formula  space group  method  bulk modulus B [GPa]
barium manganese tetrafluoride (BaMnF4)  Cmc2_1  r2SCAN0, Reuss's bound, as under hydrostatic pressure  56